tetragonal CdP₂, electron transport
functional: HSE06 + spin-orbit coupling
peak thermoelectric power factor per relaxation time at 300 K: 9.1 ×10¹⁰ W/(m K² s)
peak thermoelectric power factor per relaxation time at 600 K: 19 ×10¹⁰ W/(m K² s)
peak thermoelectric power factor per relaxation time at 900 K: 32 ×10¹⁰ W/(m K² s)

Nb₇LaO₁₉ in P321, No. 150, holes
functional: HSE06 + spin-orbit coupling
peak thermoelectric power factor per relaxation time at 300 K: 4.6 ×10¹⁰ W/(m K² s)
peak thermoelectric power factor per relaxation time at 600 K: 7.5 ×10¹⁰ W/(m K² s)
peak thermoelectric power factor per relaxation time at 900 K: 11 ×10¹⁰ W/(m K² s)

GaLa₂N₃ in C2/c, No. 15, holes
functional: r²SCAN + spin-orbit coupling
peak thermoelectric power factor per relaxation time at 600 K: 27 ×10¹⁰ W/(m K² s)
peak thermoelectric power factor per relaxation time at 900 K: 34 ×10¹⁰ W/(m K² s)

rhombohedral Sb2Te3 in R-3m, electrons
functional: HSE06 + spin-orbit coupling
peak thermoelectric power factor per relaxation time at 300 K: 12 ×10¹⁰ W/(m K² s)
peak thermoelectric power factor per relaxation time at 600 K: 41 ×10¹⁰ W/(m K² s)
peak thermoelectric power factor per relaxation time at 900 K: 81 ×10¹⁰ W/(m K² s)

Al₂GeO₅ in Cmcm, No. 63, holes
functional: HSE06 + spin-orbit coupling
peak thermoelectric power factor per relaxation time at 300 K: 34 ×10¹⁰ W/(m K² s)
peak thermoelectric power factor per relaxation time at 600 K: 51 ×10¹⁰ W/(m K² s)
peak thermoelectric power factor per relaxation time at 900 K: 56 ×10¹⁰ W/(m K² s)

V₄Ca₆BaO₁₇ in R3̄m, No. 166, electron transport
functional: r²SCAN + spin-orbit coupling
remark: The electrons are so heavy that they may hop rather than move in bands, which the calculation assumes
peak thermoelectric power factor per relaxation time at 300 K: 3.2 ×10¹⁰ W/(m K² s)
peak thermoelectric power factor per relaxation time at 600 K: 2.2 ×10¹⁰ W/(m K² s)
peak thermoelectric power factor per relaxation time at 900 K: 1.8 ×10¹⁰ W/(m K² s)

GaInCu₂Se₄ in I4̄2m, No. 121, holes
functional: HSE06 + spin-orbit coupling
peak thermoelectric power factor per relaxation time at 300 K: 10 ×10¹⁰ W/(m K² s)
peak thermoelectric power factor per relaxation time at 600 K: 36 ×10¹⁰ W/(m K² s)
peak thermoelectric power factor per relaxation time at 900 K: 66 ×10¹⁰ W/(m K² s)

MgAg₂O₄ in I4₁/a, No. 88, holes
functional: HSE06 + spin-orbit coupling
peak thermoelectric power factor per relaxation time at 300 K: 13 ×10¹⁰ W/(m K² s)
peak thermoelectric power factor per relaxation time at 600 K: 23 ×10¹⁰ W/(m K² s)
peak thermoelectric power factor per relaxation time at 900 K: 26 ×10¹⁰ W/(m K² s)

PdSi₃P₂ in P1, No. 1, electron transport
functional: r²SCAN + spin-orbit coupling
remark: The undoped crystal's own electrons and holes change the coefficient by 10 μV/K or more up to 10¹⁸ per cm³ at 300 K, up to 10¹⁹ at 600 K and up to 10²⁰ at 900 K, and the second set's often at heavier doping and lower temperature too. Those values hang on the gap, and on giving electrons and holes the same relaxation time. r2SCAN usually makes a gap too narrow. HSE06 gives these bands a gap of 0.35 eV
maximum S²σ/τ at 600 K for abs(S) ≥ 100 μV/K: 13 ×10¹⁰ W/(m K² s)

Ba3La4O9 in R3, holes
functional: HSE06 + spin-orbit coupling
peak thermoelectric power factor per relaxation time at 900 K: 15 ×10¹⁰ W/(m K² s)

Ga₇Cs in R3̄m, No. 166, electron transport
functional: r²SCAN + spin-orbit coupling
remark: The undoped crystal's own electrons and holes change the coefficient by 10 μV/K or more up to 10²¹ per cm³ at 300 K, up to 10²¹ at 600 K and up to 10²¹ at 900 K, and the second set's often at heavier doping and lower temperature too. Those values hang on the overlap, and on giving electrons and holes the same relaxation time. r2SCAN can close a real gap. HSE06 gives these bands no gap
peak thermoelectric power factor per relaxation time at 900 K: 34 ×10¹⁰ W/(m K² s)

LuCuS2 in P3m1, holes
functional: HSE06 + spin-orbit coupling
peak thermoelectric power factor per relaxation time at 300 K: 13 ×10¹⁰ W/(m K² s)
peak thermoelectric power factor per relaxation time at 600 K: 37 ×10¹⁰ W/(m K² s)
peak thermoelectric power factor per relaxation time at 900 K: 66 ×10¹⁰ W/(m K² s)

Ba3Sr2Si2N6 in C2/c, electrons
functional: r²SCAN + spin-orbit coupling
peak thermoelectric power factor per relaxation time at 600 K: 7.4 ×10¹⁰ W/(m K² s)
peak thermoelectric power factor per relaxation time at 900 K: 13 ×10¹⁰ W/(m K² s)

Zn₃PrP₃ in P6₃/mmc, No. 194, electron transport
functional: hybrid DFT (HSE06)
maximum S²σ/τ at 300 K for abs(S) ≥ 100 μV/K: 13 ×10¹⁰ W/(m K² s)

Al₃Ru₄B₂ in P4/mmm, No. 123, holes
functional: HSE06 + spin-orbit coupling
peak thermoelectric power factor per relaxation time at 600 K: 0.073 ×10¹⁰ W/(m K² s)
peak thermoelectric power factor per relaxation time at 900 K: 0.34 ×10¹⁰ W/(m K² s)

AlMgY₃S₇ in P6₃, No. 173, holes
functional: HSE06 + spin-orbit coupling
peak thermoelectric power factor per relaxation time at 900 K: 24 ×10¹⁰ W/(m K² s)

vacancy-ordered double perovskite PdRb₂Br₆ in Fm3̄m, No. 225, holes
functional: HSE06 + spin-orbit coupling
peak thermoelectric power factor per relaxation time at 300 K: 19 ×10¹⁰ W/(m K² s)
peak thermoelectric power factor per relaxation time at 600 K: 45 ×10¹⁰ W/(m K² s)
peak thermoelectric power factor per relaxation time at 900 K: 59 ×10¹⁰ W/(m K² s)

Bi₂Ge₃S₆ in C2/m, No. 12, electron transport
functional: r²SCAN + spin-orbit coupling
remark: The undoped crystal's own electrons and holes change the coefficient by 10 μV/K or more up to 10¹⁸ per cm³ at 300 K, up to 10¹⁹ at 600 K and up to 10²⁰ at 900 K, and the second set's often at heavier doping and lower temperature too. Those values hang on the gap, and on giving electrons and holes the same relaxation time. r2SCAN usually makes a gap too narrow. HSE06 gives these bands a gap of 0.38 eV
maximum S²σ/τ at 300 K for abs(S) ≥ 100 μV/K: 2.1 ×10¹⁰ W/(m K² s)
maximum S²σ/τ at 600 K for abs(S) ≥ 100 μV/K: 5.5 ×10¹⁰ W/(m K² s)

Mg₄Bi₂O₉ in P3̄c1, No. 165, holes
functional: r²SCAN + spin-orbit coupling
peak thermoelectric power factor per relaxation time at 300 K: 20 ×10¹⁰ W/(m K² s)
peak thermoelectric power factor per relaxation time at 600 K: 24 ×10¹⁰ W/(m K² s)
peak thermoelectric power factor per relaxation time at 900 K: 23 ×10¹⁰ W/(m K² s)

Zn₃Cs₂S₄ in Ibam, No. 72, electron transport
functional: HSE06 + spin-orbit coupling
maximum S²σ/τ at 300 K for abs(S) ≥ 100 μV/K: 3.8 ×10¹⁰ W/(m K² s)
maximum S²σ/τ at 600 K for abs(S) ≥ 100 μV/K: 16 ×10¹⁰ W/(m K² s)

BaTa₂O₁₁As₂ in R3̄m, No. 166, holes
functional: HSE06 + spin-orbit coupling
peak thermoelectric power factor per relaxation time at 600 K: 26 ×10¹⁰ W/(m K² s)
peak thermoelectric power factor per relaxation time at 900 K: 29 ×10¹⁰ W/(m K² s)

Zr₂N₂S in P6₃/mmc, No. 194, holes
functional: HSE06 + spin-orbit coupling
peak thermoelectric power factor per relaxation time at 900 K: 13 ×10¹⁰ W/(m K² s)

NbLuO₄ in P2/c, No. 13, holes
functional: HSE06 + spin-orbit coupling
peak thermoelectric power factor per relaxation time at 300 K: 6.0 ×10¹⁰ W/(m K² s)
peak thermoelectric power factor per relaxation time at 600 K: 23 ×10¹⁰ W/(m K² s)
peak thermoelectric power factor per relaxation time at 900 K: 37 ×10¹⁰ W/(m K² s)

Sn₂Ba₃ in P4₃2₁2, No. 96, holes
functional: HSE06 + spin-orbit coupling
peak thermoelectric power factor per relaxation time at 300 K: 9.6 ×10¹⁰ W/(m K² s)
peak thermoelectric power factor per relaxation time at 600 K: 12 ×10¹⁰ W/(m K² s)
peak thermoelectric power factor per relaxation time at 900 K: 14 ×10¹⁰ W/(m K² s)